Simulation summary

- ferroelectric o-phase (Pca21) Hf$_{0.5}$Zr$_{0.5}$O$_2$ (001) layer between two grounded Ti-terminated TiN (111) contacts, 8 cation planes thick, ordered alloy, rock-salt TiN strained to fit the film, abrupt single-domain model, polarization counted from cubic fluorite, with 1/2 H added for each outermost cation at its top interface, polarized toward the top interface, planes counted from the interface that the polarization points away from: r2SCAN+rVV10 (remark: not checked against measurements) mean cation Bader charge in cation plane 7 2.66 e, mean cation Bader charge in cation plane 8 2.13 e